First-principles data

Formula; Method; Remark; Formation energy (against HI(g), SiH4(g) and H2(g)) [eV]
SiI₃* on Co/Si-terminated CoSi₂(110); r²SCAN+rVV10//rev-vdW-DF2; "the same calculation in rev-vdW-DF2 missed its lab check; some starts fell apart, so it may be short-lived"; -4.12